compound; system; method; remark; result
β-Si3N4(0001) with mixed OH/NH termination (6.0 and 6.0 groups per nm², respectively); bis(cyclopentadienyl)dihydridomolybdenum adsorbed, slab cell with a surface area of 1.50 nm²; transition-state theory on optB88-vdW//r²SCAN+rVV10; "not checked against measurements; the slab has a lower form"; "Arrhenius activation energy of molecular desorption (250 °C) 0.83 eV; log10 of the rate constant of molecular desorption in s⁻¹ (150 °C) 7.3; log10 of the rate constant of molecular desorption in s⁻¹ (250 °C) 9.2; log10 of the rate constant of molecular desorption in s⁻¹ (350 °C) 10.5; log10 of the rate constant of molecular desorption in s⁻¹ (450 °C) 11.4"
amorphous Al2O3 with 7.2 OH per nm²; (benzene)(1,3-cyclohexadiene)ruthenium adsorbed, 1.11 nm² cell; transition-state theory on r²SCAN+rVV10; "not checked against measurements; includes a surface proton's move; one patch of a glass that a learned potential made; the slab has a lower form"; "Arrhenius activation energy of molecular desorption (250 °C) 0.86 eV; log10 of the prefactor of molecular desorption in s⁻¹ (250 °C) 17.5; log10 of the rate constant of molecular desorption in s⁻¹ (150 °C) 7.3; log10 of the rate constant of molecular desorption in s⁻¹ (250 °C) 9.3; log10 of the rate constant of molecular desorption in s⁻¹ (350 °C) 10.6; log10 of the rate constant of molecular desorption in s⁻¹ (450 °C) 11.5"
clean TiN(100) surface; TiCl4 adsorbed, slab cell with a surface area of 1.16 nm²; transition-state theory on optB88-vdW//r²SCAN+rVV10; not checked against measurements; "Arrhenius activation energy of molecular desorption (250 °C) 3.90 eV; log10 of the rate constant of molecular desorption in s⁻¹ (150 °C) -27.9; log10 of the rate constant of molecular desorption in s⁻¹ (250 °C) -19.0; log10 of the rate constant of molecular desorption in s⁻¹ (350 °C) -13.0; log10 of the rate constant of molecular desorption in s⁻¹ (450 °C) -8.7"
amorphous Ta2O5 surface with an OH density of 4.7 nm⁻²; trichloro(cyclopentadienyl)hafnium adsorbed, slab cell with a surface area of 1.27 nm²; transition-state theory on HSE06-D3(BJ)//r²SCAN+rVV10; "not checked against measurements; includes a surface proton's move; one patch of a glass that a learned potential made; the slab has a lower form"; "Arrhenius activation energy of molecular desorption (250 °C) 2.10 eV; log10 of the rate constant of molecular desorption in s⁻¹ (150 °C) -6.2; log10 of the rate constant of molecular desorption in s⁻¹ (250 °C) -1.4; log10 of the rate constant of molecular desorption in s⁻¹ (350 °C) 1.8; log10 of the rate constant of molecular desorption in s⁻¹ (450 °C) 4.1"